Ga3CoO6 (space group P2_1/m, no. 11)
functional: r2SCAN+U
calculated band gap: 2.37 eV

PtBa35O36 (space group Amm2, no. 38)
functional: r2SCAN
atomic volume: 20.4 A^3/atom

Ru4Tc4WTi4Sc3 (space group Fm-3m, no. 225)
functional: r2SCAN
total magnetic moment per atom: 0.00 Bohr magnetons per atom

Mn15VNb15Si (space group R3m, no. 160), (21-31) surface plane, no spin
functional: r2SCAN
surface energy γ: 2.97 J m-2

Ti3ScS6 (space group P-1, no. 2)
functional: r2SCAN
shear modulus μ: 47 GPa
modulus of elasticity: 115 GPa

CoNi7Si8 (space group P-1)
functional: r2SCAN
remark: 27% if the elements aren't told apart
proportion of the equilibrium particle surface occupied by the dominant facet type: 14 %

Al18Zn3VTi6 (space group R-3, no. 148)
functional: r2SCAN
atomic volume: 15.2 A^3/atom

La2Rh (space group Pnma)
functional: r2SCAN
K0: 46 GPa

Ti4CrO11 (space group P2_1/m, no. 11)
functional: HSE06
calculated band gap: 2.29 eV

ReTiC2 (space group P6_3/mmc, no. 194), H_i
functional: r2SCAN
remark: in a cell of 24 atoms
interstitial hydrogen binding energy: -2.12 eV
effective volume of one added hydrogen atom: 3.7 Å3

PrRbSe4 (space group P4/nbm, no. 125)
functional: r2SCAN+rVV10
K0: 37 GPa

MoBiSrLiO6 (space group P2_1, no. 4)
functional: HSE06
calculated minimum direct band gap: 3.63 eV
calculated Eg (with SOC): 3.34 eV

W3Te4Se2 (space group C2/c, no. 15)
functional: r2SCAN+rVV10
formation enthalpy: -0.25 eV/atom

Nb28Ba7O43 (space group P2/m, no. 10), (001) surface plane
functional: r2SCAN
surface energy γ: 1.53 J m-2

Ga5Os2Si (space group C2/m, no. 12), (201) surface plane
functional: r2SCAN
E_vac − EF: 4.43 eV

Cd3GeAs2S2 (space group P-4m2, no. 115)
functional: r2SCAN
total magnetic moment per atom: 0.00 Bohr magnetons per atom